Relaxed structures from a DFT study of EtSH adsorbed on bare α-Al2O3(1-102)

They can include metastable forms and reference structures, such as a clean host or a free molecule. Learned potentials proposed many of the starting structures, and made any amorphous part.

A slab (Al60C2H6O90S), relaxed in r2SCAN+rVV10 with the first 50 atoms held:
159
Lattice="10.7983 0 0 0.6738 11.2722 0 0 0 30" pbc="T T F"
O 1.942 0.214 5
O 6.597 0.615 5
O 8.556 2.468 5
O 2.412 2.869 5
O 4.371 4.723 5
O 9.026 5.123 5
O 10.985 6.977 5
O 4.841 7.378 5
O 6.8 9.231 5
O 0.657 9.632 5
Al 8.32 0.701 5.405
Al 1.066 1.7 5.405
Al 4.136 2.955 5.405
Al 7.68 3.955 5.405
Al 10.749 5.21 5.405
Al 3.495 6.209 5.405
Al 6.565 7.464 5.405
Al 10.109 8.464 5.405
Al 2.38 9.719 5.405
Al 5.924 10.718 5.405
O 10.227 0.906 5.92
O 4.373 1.151 5.92
O 6.042 3.16 5.92
O 10.987 3.405 5.92
O 1.858 5.415 5.92
O 6.802 5.66 5.92
O 8.472 7.669 5.92
O 2.618 7.914 5.92
O 4.287 9.924 5.92
O 9.231 10.169 5.92
Al 2.884 0.315 6.686
Al 6.163 1.457 6.686
Al 9.498 2.569 6.686
Al 1.978 3.712 6.686
Al 5.314 4.824 6.686
Al 8.592 5.966 6.686
Al 1.129 7.078 6.686
Al 4.408 8.221 6.686
Al 7.743 9.333 6.686
Al 11.021 10.475 6.686
O 7.975 1.323 7.135
O 1.775 1.754 7.135
O 3.791 3.577 7.135
O 8.389 4.008 7.135
O 10.404 5.831 7.135
O 4.204 6.263 7.135
O 6.22 8.086 7.135
O 10.818 8.517 7.135
O 2.035 10.34 7.135
O 6.633 10.772 7.135
O 5.487 1.725 8.411
O 10.096 2.151 8.413
O 1.302 3.977 8.413
O 5.91 4.406 8.412
O 7.916 6.235 8.412
O 1.725 6.66 8.411
O 3.731 8.489 8.412
O 8.337 8.916 8.411
O 10.345 10.743 8.412
O 4.151 11.17 8.411
Al 8.594 0.928 8.804
Al 1.108 2.05 8.806
Al 4.407 3.18 8.804
Al 7.719 4.305 8.804
Al 11.024 5.434 8.803
Al 3.534 6.56 8.804
Al 6.835 7.691 8.803
Al 10.147 8.817 8.803
Al 2.656 9.949 8.807
Al 5.957 11.071 8.801
O 7.096 0.097 9.496
O 1.235 0.346 9.504
O 2.913 2.348 9.502
O 7.849 2.599 9.499
O 9.527 4.604 9.498
O 3.662 4.852 9.499
O 5.34 6.859 9.497
O 10.277 7.109 9.496
O 1.156 9.114 9.496
O 6.091 9.365 9.498
Al 3.034 0.645 10.214
Al 6.354 1.765 10.188
Al 9.663 2.897 10.191
Al 2.164 4.017 10.196
Al 5.468 5.151 10.189
Al 8.78 6.279 10.186
Al 1.286 7.408 10.187
Al 4.591 8.535 10.192
Al 7.895 9.664 10.189
Al 11.212 10.785 10.191
O 4.85 0.546 10.577
O 9.458 0.969 10.581
O 0.672 2.79 10.591
O 5.277 3.223 10.582
O 7.279 5.055 10.581
O 1.089 5.478 10.581
O 3.093 7.307 10.581
O 7.701 7.736 10.581
O 9.704 9.561 10.581
O 3.518 9.991 10.587
O 2.396 0.929 11.899
O 6.973 1.359 11.863
O 8.982 3.195 11.857
O 2.787 3.623 11.863
O 4.795 5.45 11.857
O 9.396 5.883 11.857
O 0.614 7.7 11.855
O 5.215 8.129 11.858
O 7.219 9.969 11.862
O 1.022 10.389 11.858
Al 5.411 0.131 12.295
Al 8.79 1.238 12.303
Al 1.292 2.349 12.327
Al 4.589 3.481 12.302
Al 7.881 4.641 12.302
Al 0.412 5.745 12.304
Al 3.684 6.892 12.305
Al 7.02 7.995 12.302
Al 10.308 9.139 12.297
Al 2.852 10.294 12.328
O 10.567 1.543 13.075
O 4.746 1.793 13.07
O 6.389 3.812 13.066
O 0.531 4.048 13.067
O 2.201 6.054 13.072
O 7.148 6.301 13.072
O 8.812 8.308 13.063
O 2.959 8.555 13.074
O 4.638 10.54 13.079
O 9.566 10.809 13.072
Al 6.627 2.021 13.554
Al 9.702 3.251 13.58
Al 2.429 4.253 13.583
Al 5.509 5.506 13.574
Al 9.054 6.504 13.586
Al 1.325 7.763 13.584
Al 4.864 8.752 13.586
Al 7.948 9.996 13.569
Al 0.669 11.004 13.585
Al 3.099 0.977 13.807
O 6.403 0.224 14.026
O 8.342 2.085 13.992
O 2.191 2.501 14.012
O 4.161 4.337 13.993
O 8.819 4.736 13.991
O 10.775 6.591 13.992
O 4.634 6.987 13.994
O 6.592 8.848 13.999
O 11.226 9.236 13.988
O 2.373 11.082 14.002
H 5.297 0.23 15.17
H 4.642 2.882 15.626
S 4.142 0.545 15.945
H 6.855 1.82 16.383
C 4.711 2.204 16.481
C 6.099 2.165 17.094
H 3.969 2.537 17.207
H 6.386 3.166 17.423
H 6.133 1.498 17.957

A slab (Al60C2H6O90S), relaxed in r2SCAN+rVV10 with the first 50 atoms held:
159
Lattice="10.7983 0 0 0.6738 11.2722 0 0 0 30" pbc="T T F"
O 1.942 0.214 5
O 6.597 0.615 5
O 8.556 2.468 5
O 2.412 2.869 5
O 4.371 4.723 5
O 9.026 5.123 5
O 10.985 6.977 5
O 4.841 7.378 5
O 6.8 9.231 5
O 0.657 9.632 5
Al 8.32 0.701 5.405
Al 1.066 1.7 5.405
Al 4.136 2.955 5.405
Al 7.68 3.955 5.405
Al 10.749 5.21 5.405
Al 3.495 6.209 5.405
Al 6.565 7.464 5.405
Al 10.109 8.464 5.405
Al 2.38 9.719 5.405
Al 5.924 10.718 5.405
O 10.227 0.906 5.92
O 4.373 1.151 5.92
O 6.042 3.16 5.92
O 10.987 3.405 5.92
O 1.858 5.415 5.92
O 6.802 5.66 5.92
O 8.472 7.669 5.92
O 2.618 7.914 5.92
O 4.287 9.924 5.92
O 9.231 10.169 5.92
Al 2.884 0.315 6.686
Al 6.163 1.457 6.686
Al 9.498 2.569 6.686
Al 1.978 3.712 6.686
Al 5.314 4.824 6.686
Al 8.592 5.966 6.686
Al 1.129 7.078 6.686
Al 4.408 8.221 6.686
Al 7.743 9.333 6.686
Al 11.021 10.475 6.686
O 7.975 1.323 7.135
O 1.775 1.754 7.135
O 3.791 3.577 7.135
O 8.389 4.008 7.135
O 10.404 5.831 7.135
O 4.204 6.263 7.135
O 6.22 8.086 7.135
O 10.818 8.517 7.135
O 2.035 10.34 7.135
O 6.633 10.772 7.135
O 5.485 1.725 8.413
O 10.09 2.152 8.407
O 1.305 3.981 8.409
O 5.909 4.406 8.415
O 7.914 6.231 8.412
O 1.726 6.659 8.413
O 3.733 8.491 8.412
O 8.34 8.914 8.411
O 10.345 10.743 8.411
O 4.152 11.172 8.413
Al 8.595 0.929 8.806
Al 1.096 2.055 8.796
Al 4.411 3.182 8.804
Al 7.72 4.307 8.805
Al 11.021 5.433 8.803
Al 3.536 6.559 8.806
Al 6.841 7.689 8.804
Al 10.149 8.813 8.805
Al 2.651 9.946 8.803
Al 5.964 11.073 8.804
O 7.095 0.097 9.498
O 1.234 0.35 9.501
O 2.911 2.355 9.502
O 7.844 2.6 9.495
O 9.526 4.603 9.497
O 3.664 4.852 9.507
O 5.343 6.856 9.499
O 10.277 7.103 9.499
O 1.157 9.114 9.496
O 6.093 9.364 9.497
Al 3.037 0.648 10.191
Al 6.356 1.77 10.195
Al 9.636 2.901 10.205
Al 2.173 4.019 10.192
Al 5.483 5.149 10.197
Al 8.777 6.268 10.199
Al 1.284 7.406 10.19
Al 4.599 8.534 10.184
Al 7.903 9.661 10.187
Al 11.203 10.79 10.191
O 4.846 0.545 10.584
O 9.46 0.973 10.582
O 0.659 2.806 10.556
O 5.271 3.222 10.587
O 7.288 5.041 10.593
O 1.096 5.473 10.586
O 3.096 7.311 10.58
O 7.704 7.731 10.581
O 9.709 9.561 10.579
O 3.516 9.993 10.583
O 2.358 0.967 11.87
O 6.962 1.375 11.866
O 9.008 3.173 11.881
O 2.773 3.585 11.897
O 4.793 5.442 11.86
O 9.404 5.872 11.862
O 0.611 7.709 11.854
O 5.215 8.135 11.856
O 7.236 9.954 11.856
O 1.031 10.383 11.857
Al 1.191 2.39 12.248
Al 5.47 0.122 12.292
Al 8.813 1.308 12.337
Al 4.604 3.49 12.312
Al 7.928 4.58 12.336
Al 0.398 5.729 12.304
Al 3.704 6.898 12.298
Al 7.032 7.997 12.307
Al 10.301 9.151 12.306
Al 2.825 10.231 12.295
O 4.636 10.556 13.05
O 10.599 1.515 13.071
O 4.695 1.79 13.083
O 6.381 3.793 13.087
O 0.589 4.03 13.078
O 2.208 6.079 13.054
O 7.148 6.3 13.069
O 8.819 8.309 13.073
O 2.968 8.554 13.073
O 9.579 10.818 13.076
Al 3.12 0.923 13.549
Al 6.621 1.985 13.598
Al 2.432 4.323 13.567
Al 5.524 5.501 13.583
Al 9.044 6.504 13.587
Al 1.321 7.758 13.574
Al 4.876 8.752 13.588
Al 7.947 10.019 13.587
Al 0.681 11.009 13.594
O 6.369 0.219 13.988
O 8.325 2.068 14.012
Al 9.74 3.232 13.965
O 4.146 4.336 13.991
O 8.807 4.755 14.01
O 10.779 6.583 13.983
O 4.637 6.986 13.988
O 6.595 8.847 13.99
O 11.253 9.243 13.993
O 2.42 11.098 13.994
O 2.247 2.45 14.113
H 1.513 2.338 14.819
H 1.09 4.905 15.409
S 10.773 2.822 15.991
C 0.856 4.387 16.354
H 9.896 5.585 16.674
H 1.789 4.129 16.857
C 10.825 5.343 17.191
H 0.574 6.272 17.373
H 10.575 4.891 18.151

A slab (Al60C2H6O90S), relaxed in r2SCAN+rVV10 with the first 50 atoms held:
159
Lattice="10.7983 0 0 0.6738 11.2722 0 0 0 30" pbc="T T F"
O 1.942 0.214 5
O 6.597 0.615 5
O 8.556 2.468 5
O 2.412 2.869 5
O 4.371 4.723 5
O 9.026 5.123 5
O 10.985 6.977 5
O 4.841 7.378 5
O 6.8 9.231 5
O 0.657 9.632 5
Al 8.32 0.701 5.405
Al 1.066 1.7 5.405
Al 4.136 2.955 5.405
Al 7.68 3.955 5.405
Al 10.749 5.21 5.405
Al 3.495 6.209 5.405
Al 6.565 7.464 5.405
Al 10.109 8.464 5.405
Al 2.38 9.719 5.405
Al 5.924 10.718 5.405
O 10.227 0.906 5.92
O 4.373 1.151 5.92
O 6.042 3.16 5.92
O 10.987 3.405 5.92
O 1.858 5.415 5.92
O 6.802 5.66 5.92
O 8.472 7.669 5.92
O 2.618 7.914 5.92
O 4.287 9.924 5.92
O 9.231 10.169 5.92
Al 2.884 0.315 6.686
Al 6.163 1.457 6.686
Al 9.498 2.569 6.686
Al 1.978 3.712 6.686
Al 5.314 4.824 6.686
Al 8.592 5.966 6.686
Al 1.129 7.078 6.686
Al 4.408 8.221 6.686
Al 7.743 9.333 6.686
Al 11.021 10.475 6.686
O 7.975 1.323 7.135
O 1.775 1.754 7.135
O 3.791 3.577 7.135
O 8.389 4.008 7.135
O 10.404 5.831 7.135
O 4.204 6.263 7.135
O 6.22 8.086 7.135
O 10.818 8.517 7.135
O 2.035 10.34 7.135
O 6.633 10.772 7.135
O 5.487 1.723 8.406
O 10.095 2.151 8.414
O 1.304 3.978 8.414
O 5.909 4.409 8.408
O 7.915 6.233 8.413
O 1.726 6.66 8.412
O 3.73 8.488 8.414
O 8.34 8.915 8.41
O 10.346 10.745 8.413
O 4.15 11.169 8.412
Al 8.593 0.928 8.805
Al 1.106 2.051 8.804
Al 4.413 3.175 8.796
Al 7.718 4.303 8.803
Al 11.021 5.432 8.804
Al 3.534 6.563 8.803
Al 6.839 7.693 8.804
Al 10.149 8.818 8.805
Al 2.65 9.948 8.806
Al 5.96 11.074 8.805
O 7.097 0.094 9.492
O 1.232 0.348 9.502
O 2.915 2.352 9.504
O 7.847 2.599 9.496
O 9.524 4.601 9.5
O 3.666 4.855 9.501
O 5.34 6.858 9.503
O 10.279 7.107 9.497
O 1.156 9.115 9.497
O 6.092 9.363 9.495
Al 3.044 0.64 10.2
Al 6.363 1.755 10.201
Al 9.649 2.888 10.2
Al 2.172 4.019 10.194
Al 5.464 5.154 10.187
Al 8.779 6.276 10.187
Al 1.286 7.41 10.185
Al 4.595 8.538 10.189
Al 7.899 9.666 10.189
Al 11.203 10.795 10.198
O 4.849 0.546 10.578
O 9.445 0.975 10.594
O 0.669 2.798 10.589
O 5.283 3.225 10.556
O 7.269 5.053 10.585
O 1.094 5.477 10.582
O 3.094 7.306 10.584
O 7.704 7.734 10.574
O 9.709 9.561 10.581
O 3.515 9.988 10.586
O 2.366 0.937 11.871
O 6.932 1.382 11.877
O 8.971 3.196 11.863
O 2.813 3.632 11.872
O 4.769 5.42 11.888
O 9.4 5.883 11.851
O 0.622 7.702 11.859
O 5.212 8.125 11.856
O 7.229 9.955 11.857
O 1.029 10.39 11.862
Al 4.64 3.437 12.246
Al 5.483 0.185 12.327
Al 8.698 1.252 12.333
Al 1.245 2.345 12.304
Al 7.866 4.616 12.307
Al 0.4 5.76 12.291
Al 3.684 6.899 12.307
Al 7.033 8.021 12.291
Al 10.306 9.151 12.306
Al 2.845 10.264 12.319
O 7.164 6.318 13.047
O 10.565 1.55 13.081
O 4.679 1.796 13.06
O 6.341 3.844 13.092
O 0.524 4.049 13.055
O 2.211 6.041 13.078
O 8.824 8.307 13.066
O 2.963 8.548 13.081
O 4.637 10.562 13.075
O 9.571 10.809 13.076
Al 2.357 4.246 13.548
Al 5.573 5.546 13.546
Al 3.084 0.991 13.627
Al 9.683 3.24 13.592
Al 9.053 6.504 13.577
Al 1.32 7.764 13.592
Al 4.878 8.765 13.582
Al 7.943 10 13.585
Al 0.669 11.022 13.587
O 6.392 0.192 13.999
Al 6.569 2.017 13.953
O 8.352 2.082 14.005
O 2.196 2.498 14.001
O 8.81 4.738 13.983
O 10.779 6.585 13.986
O 4.642 6.979 13.986
O 6.598 8.826 13.99
O 11.244 9.247 13.993
O 2.395 11.103 14.001
O 4.112 4.367 14.109
H 4.456 3.733 14.835
H 4.539 0.555 15.325
S 5.626 2.597 15.991
C 4.412 1.231 16.187
H 3.408 1.663 16.206
C 4.664 0.407 17.438
H 6.326 11.222 17.396
H 4.589 10.889 17.529
H 4.615 1.034 18.329

A slab (Al60C2H6O90S), relaxed in r2SCAN+rVV10 with the first 50 atoms held:
159
Lattice="10.7983 0 0 0.6738 11.2722 0 0 0 30" pbc="T T F"
O 1.942 0.214 5
O 6.597 0.615 5
O 8.556 2.468 5
O 2.412 2.869 5
O 4.371 4.723 5
O 9.026 5.123 5
O 10.985 6.977 5
O 4.841 7.378 5
O 6.8 9.231 5
O 0.657 9.632 5
Al 8.32 0.701 5.405
Al 1.066 1.7 5.405
Al 4.136 2.955 5.405
Al 7.68 3.955 5.405
Al 10.749 5.21 5.405
Al 3.495 6.209 5.405
Al 6.565 7.464 5.405
Al 10.109 8.464 5.405
Al 2.38 9.719 5.405
Al 5.924 10.718 5.405
O 10.227 0.906 5.92
O 4.373 1.151 5.92
O 6.042 3.16 5.92
O 10.987 3.405 5.92
O 1.858 5.415 5.92
O 6.802 5.66 5.92
O 8.472 7.669 5.92
O 2.618 7.914 5.92
O 4.287 9.924 5.92
O 9.231 10.169 5.92
Al 2.884 0.315 6.686
Al 6.163 1.457 6.686
Al 9.498 2.569 6.686
Al 1.978 3.712 6.686
Al 5.314 4.824 6.686
Al 8.592 5.966 6.686
Al 1.129 7.078 6.686
Al 4.408 8.221 6.686
Al 7.743 9.333 6.686
Al 11.021 10.475 6.686
O 7.975 1.323 7.135
O 1.775 1.754 7.135
O 3.791 3.577 7.135
O 8.389 4.008 7.135
O 10.404 5.831 7.135
O 4.204 6.263 7.135
O 6.22 8.086 7.135
O 10.818 8.517 7.135
O 2.035 10.34 7.135
O 6.633 10.772 7.135
O 5.484 1.726 8.412
O 10.091 2.152 8.408
O 1.305 3.98 8.409
O 5.909 4.406 8.415
O 7.915 6.231 8.412
O 1.726 6.66 8.413
O 3.733 8.491 8.412
O 8.34 8.914 8.411
O 10.345 10.743 8.411
O 4.152 11.172 8.413
Al 8.595 0.93 8.806
Al 1.096 2.057 8.797
Al 4.41 3.183 8.805
Al 7.721 4.307 8.805
Al 11.022 5.433 8.803
Al 3.536 6.559 8.806
Al 6.841 7.687 8.804
Al 10.149 8.812 8.805
Al 2.651 9.946 8.802
Al 5.963 11.072 8.803
O 7.094 0.096 9.496
O 1.234 0.351 9.501
O 2.911 2.356 9.505
O 7.844 2.599 9.495
O 9.527 4.603 9.497
O 3.663 4.852 9.508
O 5.343 6.856 9.498
O 10.277 7.103 9.499
O 1.157 9.114 9.495
O 6.094 9.364 9.496
Al 3.035 0.648 10.191
Al 6.354 1.77 10.192
Al 9.637 2.9 10.205
Al 2.174 4.019 10.198
Al 5.484 5.149 10.197
Al 8.778 6.266 10.2
Al 1.283 7.406 10.189
Al 4.599 8.534 10.183
Al 7.903 9.661 10.186
Al 11.203 10.79 10.191
O 4.844 0.543 10.582
O 9.46 0.973 10.582
O 0.66 2.807 10.56
O 5.268 3.222 10.587
O 7.29 5.04 10.594
O 1.095 5.473 10.585
O 3.096 7.313 10.578
O 7.706 7.73 10.581
O 9.709 9.562 10.578
O 3.515 9.993 10.582
O 2.357 0.968 11.871
O 6.959 1.372 11.861
O 9.01 3.173 11.88
O 2.768 3.59 11.909
O 4.795 5.443 11.858
O 9.406 5.869 11.866
O 0.608 7.71 11.852
O 5.216 8.133 11.854
O 7.236 9.952 11.855
O 1.031 10.385 11.857
Al 5.47 0.119 12.288
Al 8.809 1.307 12.335
Al 1.195 2.397 12.254
Al 4.598 3.493 12.313
Al 7.931 4.577 12.338
Al 0.403 5.724 12.303
Al 3.705 6.897 12.294
Al 7.034 7.995 12.307
Al 10.299 9.152 12.305
Al 2.825 10.232 12.294
O 2.209 6.082 13.041
O 4.637 10.555 13.047
O 10.6 1.518 13.079
O 4.695 1.79 13.081
O 6.384 3.793 13.081
O 0.588 4.03 13.088
O 7.152 6.298 13.071
O 8.82 8.307 13.074
O 2.969 8.555 13.07
O 9.579 10.817 13.075
Al 3.121 0.921 13.548
Al 6.615 1.985 13.591
Al 2.43 4.33 13.601
Al 5.527 5.5 13.579
Al 9.048 6.502 13.588
Al 1.324 7.761 13.565
Al 4.876 8.751 13.584
Al 7.946 10.019 13.586
Al 0.681 11.009 13.595
O 6.365 0.218 13.985
O 8.316 2.066 13.998
Al 9.739 3.223 13.965
O 4.156 4.335 13.989
O 8.813 4.752 14.02
O 10.783 6.584 13.986
O 4.637 6.984 13.987
O 6.595 8.845 13.99
O 11.254 9.242 13.991
O 2.421 11.095 13.993
O 2.251 2.445 14.121
H 1.529 2.338 14.834
H 1.393 5.274 15.225
S 10.707 2.672 15.992
H 2.515 4.159 16.155
C 1.676 4.858 16.204
C 0.434 4.225 16.807
H 10.397 4.926 16.768
H 2.014 5.724 16.781
H 0.611 3.972 17.852

A slab (Al60C2H6O90S), relaxed in r2SCAN+rVV10 with the first 50 atoms held:
159
Lattice="10.7983 0 0 0.6738 11.2722 0 0 0 30" pbc="T T F"
O 1.942 0.214 5
O 6.597 0.615 5
O 8.556 2.468 5
O 2.412 2.869 5
O 4.371 4.723 5
O 9.026 5.123 5
O 10.985 6.977 5
O 4.841 7.378 5
O 6.8 9.231 5
O 0.657 9.632 5
Al 8.32 0.701 5.405
Al 1.066 1.7 5.405
Al 4.136 2.955 5.405
Al 7.68 3.955 5.405
Al 10.749 5.21 5.405
Al 3.495 6.209 5.405
Al 6.565 7.464 5.405
Al 10.109 8.464 5.405
Al 2.38 9.719 5.405
Al 5.924 10.718 5.405
O 10.227 0.906 5.92
O 4.373 1.151 5.92
O 6.042 3.16 5.92
O 10.987 3.405 5.92
O 1.858 5.415 5.92
O 6.802 5.66 5.92
O 8.472 7.669 5.92
O 2.618 7.914 5.92
O 4.287 9.924 5.92
O 9.231 10.169 5.92
Al 2.884 0.315 6.686
Al 6.163 1.457 6.686
Al 9.498 2.569 6.686
Al 1.978 3.712 6.686
Al 5.314 4.824 6.686
Al 8.592 5.966 6.686
Al 1.129 7.078 6.686
Al 4.408 8.221 6.686
Al 7.743 9.333 6.686
Al 11.021 10.475 6.686
O 7.975 1.323 7.135
O 1.775 1.754 7.135
O 3.791 3.577 7.135
O 8.389 4.008 7.135
O 10.404 5.831 7.135
O 4.204 6.263 7.135
O 6.22 8.086 7.135
O 10.818 8.517 7.135
O 2.035 10.34 7.135
O 6.633 10.772 7.135
O 5.487 1.725 8.411
O 10.095 2.151 8.412
O 1.302 3.978 8.413
O 5.91 4.405 8.412
O 7.916 6.234 8.412
O 1.726 6.66 8.411
O 3.731 8.489 8.412
O 8.338 8.915 8.411
O 10.345 10.743 8.411
O 4.152 11.17 8.411
Al 8.594 0.927 8.803
Al 1.108 2.051 8.806
Al 4.407 3.18 8.804
Al 7.718 4.305 8.804
Al 11.024 5.434 8.803
Al 3.535 6.56 8.804
Al 6.835 7.69 8.803
Al 10.147 8.816 8.802
Al 2.656 9.949 8.806
Al 5.957 11.072 8.801
O 7.095 0.097 9.497
O 1.235 0.346 9.503
O 2.913 2.348 9.501
O 7.848 2.599 9.499
O 9.526 4.604 9.497
O 3.663 4.852 9.498
O 5.34 6.858 9.497
O 10.277 7.109 9.495
O 1.156 9.114 9.496
O 6.091 9.364 9.498
Al 3.035 0.646 10.213
Al 6.353 1.766 10.189
Al 9.662 2.897 10.19
Al 2.165 4.018 10.195
Al 5.468 5.151 10.191
Al 8.781 6.278 10.185
Al 1.286 7.407 10.186
Al 4.592 8.534 10.191
Al 7.895 9.663 10.188
Al 11.212 10.786 10.19
O 4.849 0.546 10.577
O 9.458 0.969 10.58
O 0.671 2.791 10.588
O 5.276 3.223 10.584
O 7.279 5.055 10.58
O 1.089 5.479 10.58
O 3.094 7.307 10.582
O 7.701 7.735 10.58
O 9.704 9.561 10.58
O 3.518 9.99 10.585
O 2.394 0.929 11.898
O 6.97 1.357 11.864
O 8.981 3.195 11.855
O 2.787 3.625 11.861
O 4.796 5.452 11.859
O 9.396 5.883 11.856
O 0.614 7.701 11.855
O 5.216 8.127 11.858
O 7.219 9.966 11.861
O 1.025 10.388 11.858
Al 5.413 0.13 12.296
Al 8.788 1.24 12.302
Al 1.288 2.354 12.322
Al 4.589 3.481 12.308
Al 7.878 4.639 12.302
Al 0.411 5.744 12.303
Al 3.685 6.888 12.306
Al 7.023 7.992 12.3
Al 10.308 9.139 12.296
Al 2.854 10.293 12.324
O 10.566 1.542 13.07
O 4.743 1.789 13.077
O 6.389 3.808 13.064
O 0.527 4.049 13.063
O 2.2 6.055 13.072
O 7.147 6.301 13.074
O 8.813 8.308 13.063
O 2.959 8.556 13.075
O 4.637 10.538 13.069
O 9.569 10.808 13.069
Al 6.628 2.017 13.562
Al 9.701 3.251 13.579
Al 2.432 4.25 13.586
Al 5.506 5.5 13.582
Al 9.053 6.502 13.584
Al 1.324 7.76 13.581
Al 4.867 8.752 13.579
Al 7.95 9.998 13.565
Al 0.669 11.007 13.58
Al 3.098 0.989 13.789
O 6.401 0.219 14.026
O 8.344 2.083 13.989
O 2.179 2.5 13.999
O 4.161 4.332 13.992
O 8.818 4.735 13.989
O 10.774 6.592 13.991
O 4.635 6.989 13.998
O 6.595 8.848 14
O 11.232 9.239 13.991
O 2.374 11.087 14.006
H 5.276 0.226 15.218
H 3.75 9.772 15.553
S 4.135 0.618 15.961
C 4.186 10.241 16.443
H 6.069 9.181 16.46
C 5.236 9.393 17.132
H 3.336 10.445 17.095
H 4.797 8.44 17.434
H 5.619 9.894 18.022
